DFT results

ScGa24Al7N32 (P1) was studied in r²SCANh, where its volume per atom equals 11.2 A^3/atom.